crystal; symmetry; case; method; remark; result
HfO2; Pca21; C on O's site next to N on O's site, charge +1, at a 4-fold site of O, C1 symmetry, atom: the defect's C, with 1 N, 4 Hf and 2 O as neighbours; r2SCAN; -; "highest local vibrational mode (LVM) frequency with only this atom allowed to move 1019 cm⁻¹; Einstein-oscillator wavenumber ν̃_E for one atom vibrating along its second-stiffest axis in an otherwise rigid lattice 701 cm⁻¹; lowest principal Einstein frequency of the atom with the rest of the lattice held fixed 390 cm⁻¹"
rhombohedral perovskite lanthanum aluminum oxide; -; complex of Hf on the Al site and N on the O site, charge +2, C1 symmetry, atom: the defect's N, with 1 O, 1 Al, 1 Hf and 3 La as neighbours; r2SCAN; -; "highest local vibrational mode (LVM) frequency with only this atom allowed to move 796 cm⁻¹; Einstein-oscillator wavenumber ν̃_E for one atom vibrating along its second-stiffest axis in an otherwise rigid lattice 490 cm⁻¹; lowest principal Einstein frequency of the atom with the rest of the lattice held fixed 432 cm⁻¹"
C; Fd-3m; Al on C's site next to O on C's site, charge 0, Cs symmetry, atom: the defect's O, with 2 C and 1 Al as neighbours; RPBE at r2SCAN's lattice; -; highest local vibrational mode (LVM) frequency with only this atom allowed to move 871 cm⁻¹
zircon-type ZrSiO4; -; complex of P on the Si site and the H interstitial, charge 0, Cs symmetry, atom: the defect's P, with 1 H and 4 O as neighbours; r2SCAN; -; "highest local vibrational mode (LVM) frequency with only this atom allowed to move 682 cm⁻¹; Einstein-oscillator wavenumber ν̃_E for one atom vibrating along its second-stiffest axis in an otherwise rigid lattice 640 cm⁻¹; lowest principal Einstein frequency of the atom with the rest of the lattice held fixed 607 cm⁻¹"
sphalerite zinc telluride; -; complex of Al on the Zn site and Al on the Zn site, charge 0, Cs symmetry, atom: one of the defect's two Al, with 1 Al and 4 Te as neighbours; r2SCAN; -; "highest local vibrational mode (LVM) frequency with only this atom allowed to move 293 cm⁻¹; Einstein-oscillator wavenumber ν̃_E for one atom vibrating along its second-stiffest axis in an otherwise rigid lattice 291 cm⁻¹; lowest principal Einstein frequency of the atom with the rest of the lattice held fixed 203 cm⁻¹"
wurtzite AlN; P63mc; Si on Al's site next to Zr on Al's site, charge +1, C1 symmetry, atom: the defect's Si, with 4 N as neighbours; HSE06 at r2SCAN's lattice; -; highest local vibrational mode (LVM) frequency with only this atom allowed to move 587 cm⁻¹
bixbyite scandium(III) oxide; -; complex of Al on the Sc site and N on the O site, charge +4, C1 symmetry, atom: the defect's N, with 2 O and 1 Al as neighbours; r2SCAN; -; "highest local vibrational mode (LVM) frequency with only this atom allowed to move 1032 cm⁻¹; Einstein-oscillator wavenumber ν̃_E for one atom vibrating along its second-stiffest axis in an otherwise rigid lattice 853 cm⁻¹; lowest principal Einstein frequency of the atom with the rest of the lattice held fixed 303 cm⁻¹"
quartz-type germanium oxide; -; Si on the Ge site, charge 0, C2 symmetry, atom: the defect's Si, with 4 O as neighbours; r2SCAN; -; "highest local vibrational mode (LVM) frequency with only this atom allowed to move 687 cm⁻¹; Einstein-oscillator wavenumber ν̃_E for one atom vibrating along its second-stiffest axis in an otherwise rigid lattice 654 cm⁻¹; lowest principal Einstein frequency of the atom with the rest of the lattice held fixed 644 cm⁻¹"
β-Ga2O3; C2/m; Si on Ga's site next to interstitial O, charge -1, at a 4-fold site of Ga, C1 symmetry, atom: the defect's Si, with 5 O as neighbours; r2SCAN; the structure may be metastable in r2SCAN; "highest local vibrational mode (LVM) frequency with only this atom allowed to move 601 cm⁻¹; Einstein-oscillator wavenumber ν̃_E for one atom vibrating along its second-stiffest axis in an otherwise rigid lattice 575 cm⁻¹; lowest principal Einstein frequency of the atom with the rest of the lattice held fixed 529 cm⁻¹"
4H-SiC; P63mc; vacancy of Si next to interstitial F, 4H polytype, charge -1, Cs symmetry, atom: the defect's F, with 1 C as neighbours; PBEsol at r2SCAN's lattice; the ground state's spin is unsure; highest local vibrational mode (LVM) frequency with only this atom allowed to move 609 cm⁻¹